At the HSE12 level, Ru2CoAl3 (P4/mmm, #123) (remark: without LO-TO splitting) shows a highest optical phonon frequency at Γ of 393 cm⁻¹. At the rVV10 level, titanium trisulphide (Cmcm, #63) (ε_biax = +1.5% in the (010) plane, all other strains zero) shows an elastic strain energy of 3.988 meV/atom and an avg. in-plane stress (+ = tension) of 2.135 GPa. At the MS-B86bl level, BaMg2N2 (P-3m1) (at 3 GPa) shows a calculated VBM–CBM gap of 1.22 eV. According to DFT (PBEsol), barium yttrium oxide (Fd-3m, #227) has a CBM effective mass of 0.45 m_0.